With r²SCAN+rVV10, we obtain for the reaction Si-N + CH3OH → Si-OCH3 + H-N of one molecule with one Si-N bond in a-SiBCN containing 8 at.% H (Si28B24N54C8H10 cell) (attack at the Si of one SiN4 unit, 1.78 Å bond taken as typical, leaving N shared by 3 Si at 111° and 122° to this bond) (remark: the glass is a bond-switching model; other bonds change too; this glass's gap and easiest reactions may be those of defects) a ZPE correction to the TS energy (relative to the gas-phase molecule and the empty glass) of 0.03 eV.
With r²SCAN+rVV10, we obtain for the etch step I(g) → I (on its neighbour Si), with the surface's Si-Si (the named bond) parted, and Si-H formed (the first reaction of I• near the Si-Si dimer bond of (*Si)2(*SiH)SiI) on (2×1)-reconstructed Si(100) carrying one H on every dimer atom (lateral cell area of 1.18 nm²) (remark: the etchant has already bound at the start; the saddle may be that of another motion; without the halogen atom's spin-orbit coupling) a difference in zero-point vibrational energy between the transition state and the separated reactants of -0.01 eV.
With r²SCAN+rVV10, we obtain for the reaction Si-O + H2S → Si-SH + H-O of one molecule with one Si-O bond in amorphous Si2N2O (at one 1.61 Å bond picked as typical, with the attacked Si bonded to 1 O and 3 N, and the leaving O to 2 Si at an angle of 163° to the bond) (remark: a learned potential made the glass; other bonds change too; the highest of 2 saddles; a higher saddle may lie on the way) a ZPE correction to the TS energy (relative to the gas-phase molecule and the empty glass) of 0.17 eV.
With r²SCAN+rVV10, we obtain for the reaction Al-O + NH3 → Al-NH2 + H-O of one molecule with one Al-O bond in amorphous Al3O3N network (at one 1.78 Å bond picked for a low transition state and for a low product, with the attacked Al bonded to 4 O and 1 N, and the leaving O to 3 Al at angles of 131° and 134° to the bond) (remark: a learned potential made the glass; other bonds change too; the attacked bond doesn't fully break) a ZPE correction to the TS energy (relative to the gas-phase molecule and the empty glass) of 0.03 eV and a ZPVE contribution to the reaction energy ΔEr (w.r.t. the gas-phase reactant and guest-free glass) of 0.16 eV.
With r²SCAN+rVV10, we obtain for the reaction Si-O + NH3 → Si-NH2 + H-O of one molecule with one Si-O bond in amorphous Zn2SiO4 network (at a 1.61 Å scissile bond chosen as representative, where the attacked silicon has 4 O ligands and the leaving oxygen binds 1 Si and 2 Zn at 108° and 143° to the bond) (remark: a learned potential made the glass; other bonds change too; the attacked bond doesn't fully break) a ZPE correction to the TS energy (relative to the gas-phase molecule and the empty glass) of 0.07 eV and a ZPVE contribution to the reaction energy ΔEr (w.r.t. the gas-phase reactant and guest-free glass) of 0.14 eV.
Calculations on the reaction P-O + HBr → P-Br + H-O of one molecule with one P-O bond in phosphosilicate glass (PSG) with P:Si = 1:8 (Si32P4O74 model) (local environment of one typical 1.55 Å bond: 4 O around the attacked P, 1 P and 1 Si around the departing O, with a 152° bond angle at the latter) with r²SCAN+rVV10 (remark: the glass is a bond-switching model; rough, as the saddle's unstable mode wasn't resolved) yield a ZPE correction to the TS energy (relative to the gas-phase molecule and the empty glass) of 0.11 eV.
Calculations on the reaction Zn-O + NH3 → Zn-NH2 + H-O of one molecule with one Zn-O bond in amorphous InGaZnO4 (at one 1.97 Å bond picked as typical, with the attacked Zn bonded to 5 O, and the leaving O to 1 Ga, 1 Zn and 1 In at angles of 99° and 126° to the bond) with r²SCAN+rVV10 (remark: a learned potential made the glass; other bonds change too; the attacked bond doesn't fully break) yield a ZPE correction to the TS energy (relative to the gas-phase molecule and the empty glass) of 0.04 eV and a ZPVE contribution to the reaction energy ΔEr (w.r.t. the gas-phase reactant and guest-free glass) of 0.13 eV.
Calculations on the reaction O-AlMe(OiPr)* + OH → O-Al(OH)(OiPr)* + Me (ligand's substitution by a radical; following O-H* + AlMe2(OiPr) → O-AlMe(OiPr)* + CH4; the grafted Al is bonded to one O and one OH of the surface) on α-cristobalite SiO2(101) with 4.9 single silanols per nm² (1.63 nm² cell) with r²SCAN+rVV10 (remark: the saddle may be that of another motion) yield a change in the transition-state energy on including ZPE, versus separated reactants of 0.08 eV.